Computed values

compound & symmetry & theory & mass density [g cm⁻³] & atomisation energy per atom [eV/atom] \\
\hline
K$_2$CaS$_2$O$_8$ & R$\bar{3}$m & DFT (r2SCAN) & 3.01 & 4.70 \\